Simulation summary

Within HSE06, NiPdSe$_2$ [Pnnm] is found to have a calculated band gap of 0.0 eV.